amorphous InGaZnO4, Zn atom (with a share of the trapped electrons; neighbours O at 1.94, 2.00 and 2.20 Å; nearest metal In at 2.67 Å; 1.86 Å from the defect) at an O vacancy (charge 0; the missing O was bonded to 2 In, 1 Ga and 1 Zn; nearest metals In at 1.8 Å, Zn at 1.9 Å, Ga at 2.2 Å, In at 2.7 Å and Zn at 3.2 Å)
functional: LAK on r2SCAN geometries
remark: such values missed their lab check; a learned potential made the glass
C_Q (e²qQ/h) of ⁶⁷Zn: 19.6 MHz
asymmetry η_Q of the quadrupole coupling tensor: 0.77